DFT results

rev-vdW-DF2 run on Ir(CH₂CHCH₂)(CH₂CCH₂) on the Si-terminated IrSi(011) surface (axes b < a < c) with a precoverage of 15.3 Si per nm², cell cross-section 1.57 nm^2 (remark: this method missed its lab check on clean surfaces; the surface itself rearranges; the layer is metastable) finished: formation energy relative to Ir(s), CH₄(g) and H₂(g) = 4.26 eV
RPBE//rev-vdW-DF2 run on adsorbed CH₂OH on Ru(10-15) with preadsorbed CO at 8.9 per nm², cell cross-section 1.35 nm^2 (remark: the same calculation in rev-vdW-DF2 missed its lab check on clean surfaces; the search may have missed a lower arrangement of the layer) finished: formation energy referenced to gas-phase CH₄, H₂O and H₂ = 2.46 eV, adsorption energy penalty vs. the clean surface (positive = weaker binding) = 1.31 eV
r2SCAN run on H_i in the interfacial region of HfO₂ on Si(001), 0.8 Å into the amorphous HfO2 from interface 2, the lower (001) face of Si against HfO2, bonded to 1 O at charge +1, bonded to 2 Hf at charge -1, Fermi level at the VBM of Si, against H2 molecules (remark: one site in one model; its depth differs with its charge; not checked against measurements) finished: defect formation energy in charge state -1 = 0.83 eV
rev-vdW-DF2 run on CH₃CH₂CH₂CH on Ir(100) (remark: this method missed its lab check) finished: formation energy referenced to gas-phase CH₄ and H₂ = 1.87 eV
HSE06 run on interstitial H near SiO₂ on Si-strained Si₀.₅Ge₀.₅(001), 0.6 Å into the amorphous SiO2 from interface 1, bonded to 1 Si at charge +1, bonded to 1 Si at charge -1, Fermi level at the VBM of Si0.5Ge0.5, against H2 molecules (remark: one site in one model; includes a wider rearrangement of the stack; not checked against measurements) finished: defect formation energy in charge state +1 = -0.06 eV
RPBE//rev-vdW-DF2 run on cyclo[C(CH)CCHCHCH] adsorbed on Si-terminated ZrSi2(021) (axes c < a < b) (remark: the same calculation in rev-vdW-DF2 missed its lab check) finished: formation energy referenced to gas-phase CH₄ and H₂ = 7.70 eV
RPBE//rev-vdW-DF2 run on Cu(CH3C(O)CHC(CH2)O) adsorbed on Al/Cu-terminated θ-CuAl2(101) (remark: the same calculation in rev-vdW-DF2 missed its lab check; some starts fell apart, so it may be short-lived) finished: E_form using solid Cu and CH₄, H₂O and H₂ gases as references = 6.05 eV
r²SCAN+rVV10//rev-vdW-DF2 run on SiH₃ on Si-terminated tetragonal MoSi₂(112) with 4.8 preadsorbed Cl atoms per nm², cell cross-section 1.24 nm^2 (remark: the same calculation in rev-vdW-DF2 missed its lab check on clean surfaces; the surface itself rearranges; the layer rearranges into a higher form than its reference, and a lower one may exist) finished: formation energy referenced to gas-phase SiH₄ and H₂ = -0.35 eV, adsorption energy penalty vs. the clean surface (positive = weaker binding) = 0.50 eV
rev-vdW-DF2 run on Al(CH₃) on Al/Cu-terminated η2-CuAl(001) (axis setting b < c < a) (remark: this method missed its lab check) finished: formation energy relative to Al(s), CH₄(g) and H₂(g) = 0.30 eV
r2SCAN run on near-interface oxygen vacancy in a-Al₂O₃/a-SiO₂, a-Al₂O₃, 3.2 Å from interface 2, 3-Al-bonded site, EF at a-Al₂O₃ VBM, chemical potential from the O₂ molecule (remark: one site in one model; not checked against measurements) finished: defect formation energy in charge state 0 = 6.55 eV
rev-vdW-DF2 run on Ta(N(CH3)2)2 adsorbed on Al-terminated Al3Ta(110) precovered with 17.2 Al per nm², 1.4 nm² cell (remark: this method missed its lab check on clean surfaces) finished: E_form using solid Ta and CH₄, NH₃ and H₂ gases as references = 2.96 eV, adsorption energy penalty vs. the clean surface (positive = weaker binding) = 0.25 eV
HISS run on interstitial H near the Al₂O₃–GaAs(001) interface (As-terminated GaAs), 4.4 Å into the amorphous Al2O3 from interface 1, the upper As-terminated (001) face of GaAs against Al2O3, bonded to 1 O at charge +1, bonded to 1 Al at charge -1, Fermi level at the VBM of GaAs, against H2 molecules (remark: one site in one model; its depth differs with its charge; not checked against measurements) finished: defect formation energy in charge state -1 = 0.72 eV
HISS run on extra In atom at an interstitial site near the amorphous HfO₂/amorphous InGaZn₄O₇ interface, 6.8 Å into the amorphous InGaZn4O7 from interface 1, bonded to 5 O at charge +3, Fermi level at the VBM of amorphous InGaZn4O7, against tetragonal In (remark: one site in one model; includes a wider rearrangement of the stack; the defect moves or rebonds away from this site; not converged with the cell's size; a hybrid's energy for a metal is a doubtful reference; not checked against measurements) finished: defect formation energy in charge state +3 = -8.93 eV
rev-vdW-DF2 run on CH3CH2CH2CH adsorbed on Rh(100) (remark: this method missed its lab check) finished: formation energy referenced to gas-phase CH₄ and H₂ = 2.11 eV
r2SCAN run on In substituting for As near the interface between HfO₂ and In-terminated InAs(001), 8.2 Å into the InAs from interface 1, the upper cation-terminated (001) face of InAs against HfO2, at a site bonded to 4 In, Fermi level at the VBM of InAs, against tetragonal In and grey As (remark: one site in one model; includes a wider rearrangement of the stack; its depth differs with its charge; not checked against measurements) finished: defect formation energy in charge state +4 = 3.25 eV
optB88-vdW//rev-vdW-DF2 run on Mo(PhMe) adsorbed on Mo(110) precovered with 9.1 O per nm², cell cross-section 1.75 nm^2 (remark: the same calculation in rev-vdW-DF2 missed its lab check on clean surfaces) finished: formation energy relative to Mo(s), CH₄(g) and H₂(g) = 5.93 eV
HSE06 run on interstitial H near the interface of amorphous Y2O3 on amorphous SiO2, 3.8 Å into the amorphous Y2O3 from interface 1, bonded to 1 O at charge +2, bonded to 3 Y at charge -1, Fermi level at the VBM of amorphous Y2O3, against H2 molecules (remark: one site in one model; includes a wider rearrangement of the stack; the H stays a proton, with its electrons on the stack's own atoms; not converged with the cell's size; not checked against measurements) finished: defect formation energy in charge state 0 = 0.68 eV
HSE06 run on H_i near the o-HfO₂(100)/a-Al₂O₃ interface, 6.3 Å into the orthorhombic HfO2 from interface 2, bonded to 1 O at charge +1, bonded to 2 Hf at charge -1, Fermi level at the VBM of orthorhombic HfO2, against H2 molecules (remark: one site in one model; the H stays a proton, with its electrons on the stack's own atoms; not checked against measurements) finished: defect formation energy in charge state 0 = 2.87 eV
HSE06 (relaxed in HSE06) run on chlorine interstitial defect in a-In-Ga-O, In/Ga = 1/2, at a site where it relaxes in charge state -1 to a chloride ion with one Cl–Ga bond of 2.45 Å and two Cl–In bonds of 2.84 and 2.99 Å, Fermi level at the CBM, relative to ½Cl₂ (remark: a learned potential made the glass; not checked against measurements; one site in one model; includes a lasting rearrangement of the glass) finished: formation energy in charge state -1 = -0.69 eV
r2SCAN run on O vacancy near the o-HfO₂(100)/a-SiO₂ interface, 4.5 Å into the orthorhombic HfO2 from interface 1, at a site bonded to 3 Hf, Fermi level at the VBM of orthorhombic HfO2, against O2 molecules (remark: one site in one model; not checked against measurements) finished: defect formation energy in charge state +1 = 3.42 eV, defect formation energy in charge state 0 = 6.89 eV, defect formation energy in charge state -1 = 11.51 eV, defect formation energy in charge state -2 = 15.91 eV
r2SCAN run on V_Si near the interface of SiO₂ on strain-relaxed Si₀.₂₅Ge₀.₇₅(001), 8.0 Å into Si₀.₂₅Ge₀.₇₅ from interface 1, site bonded to 3 Ge + 1 Si, EF at the Si₀.₂₅Ge₀.₇₅ VBM, against Si (remark: one site in one model; includes a wider rearrangement of the stack; the carrier is trapped on other atoms nearby; not converged with the cell's size; not checked against measurements) finished: defect formation energy in charge state +1 = 3.36 eV
DD-PBE0 run on interstitial molecular O₂ in amorphous gallium zinc oxide (Ga:Zn = 5:1), at the edge of a void, where it stays an S = 1 O₂ molecule at net charge 0, neither O attached to a metal, electron chemical potential at the CBM, O₂ gas reservoir (remark: a learned potential made the glass; not checked against measurements, and a related check on crystals missed; without dispersion; one site in one model) finished: formation energy in charge state 0 = 1.07 eV, formation energy in charge state -1 = -0.40 eV, formation energy in charge state -2 = -1.84 eV
r2SCAN run on Zr on Si's site near the interface of Hf0.5Zr0.5O2/SiO2 on Si(001), 0.6 Å into the amorphous Hf0.5Zr0.5O2 from interface 3, the second interface of SiO2 with Hf0.5Zr0.5O2, at a site bonded to 4 O, Fermi level at the VBM of Si, against hcp Zr and Si (remark: one site in one model; not checked against measurements) finished: defect formation energy in charge state 0 = -0.60 eV
RPBE//rev-vdW-DF2 run on Hf(CH₂)(CH₃) on Si-terminated HfSi(210) (b < c < a setting) (remark: the same calculation in rev-vdW-DF2 missed its lab check) finished: formation energy relative to Hf(s), CH₄(g) and H₂(g) = 1.99 eV
r2SCAN run on interstitial O near the interface of HfO2 on Ge(001), 5.9 Å into the amorphous HfO2 from interface 1, the upper (001) face of Ge against HfO2, bonded to 3 Hf + 1 O at charge 0, bonded to 3 Hf at charge -2, Fermi level at the VBM of Ge, against O2 molecules (remark: one site in one model; not checked against measurements) finished: defect formation energy in charge state 0 = 0.75 eV, defect formation energy in charge state -1 = 0.99 eV
HISS run on near-interfacial O_i defect in the SiO₂-on-4H-SiC(1-100) structure, 4.7 Å into the amorphous SiO2 from interface 2, bonded to 1 O + 1 Si at charge 0, bonded to 2 Si at charge -2, Fermi level at the VBM of 4H-SiC, against O2 molecules (remark: one site in one model; not checked against measurements) finished: defect formation energy in charge state 0 = 1.48 eV, defect formation energy in charge state -1 = 3.15 eV, defect formation energy in charge state -2 = 4.88 eV
RPBE//rev-vdW-DF2 run on atomic H adsorbed on Al/Rh-terminated RhAl(110) precovered with 3.0 PF3 per nm², 1.01 nm² cell (remark: the same calculation in rev-vdW-DF2 missed its lab check on clean surfaces) finished: formation energy E_f with respect to gaseous H₂ = -0.34 eV, adsorption energy penalty vs. the clean surface (positive = weaker binding) = 0.03 eV
r²SCAN+rVV10//rev-vdW-DF2 run on Al(N(CH3)2)(Me-amd) adsorbed on Al/Ru-terminated RuAl(110), Me-amd: N,N'-dimethylacetamidinate (remark: the same calculation in rev-vdW-DF2 missed its lab check; the slab's lower magnetic state isn't used) finished: E_form using solid Al and CH₄, NH₃ and H₂ gases as references = 3.05 eV
RPBE//rev-vdW-DF2 run on Al(CH₃O) adsorbed on Al-terminated D023-ZrAl₃(110) (remark: the same calculation in rev-vdW-DF2 missed its lab check) finished: E_form using solid Al and CH₄, H₂O and H₂ gases as references = 0.48 eV
RPBE//rev-vdW-DF2 run on SiH2Cl adsorbed on Ni-terminated δ-Ni2Si(100) (axes b < a < c) precovered with 13.4 Si per nm², 1.05 nm² cell (remark: the same calculation in rev-vdW-DF2 missed its lab check on clean surfaces; the surface itself rearranges) finished: formation energy referenced to gas-phase SiH₄, HCl and H₂ = -1.18 eV, adsorption energy penalty vs. the clean surface (positive = weaker binding) = 0.76 eV
r2SCAN run on a Ga vacancy near the interface of Al2O3 on As-terminated In0.5Ga0.5As(001), 8.3 Å into the In0.5Ga0.5As from interface 1, the upper As-terminated (001) face of In0.5Ga0.5As against Al2O3, at a site bonded to 4 As, Fermi level at the VBM of In0.5Ga0.5As, against α-Ga (remark: one site in one model; the defect moves or rebonds away from this site; not converged with the cell's size; not checked against measurements) finished: defect formation energy in charge state +1 = 2.72 eV
HSE06 run on chlorine interstitial defect in a-In-Ga-O, In/Ga = 1/1, where the charge -1 state is a chloride ion with Cl bound to one In at 2.43 Å and another at 2.95 Å, Fermi energy at the conduction band edge, relative to half a Cl₂ molecule (remark: a learned potential made the glass; not checked against measurements; one site in one model) finished: formation energy in charge state -1 = -0.64 eV